an N vacancy with added H near the interface of Si3N4 on the polar faces of GaN (3.9 Å into the GaN from interface 1, the Ga face, (0001), of GaN against Si3N4) was studied in TASK (remark: one site in one model; shallow levels aren't counted; the passivant doesn't stay bonded at the defect), where its most stable defect charge state with the Fermi energy at the valence-band maximum of GaN equals 2 e and its q(EF = E_CBM), GaN equals 0.00 e.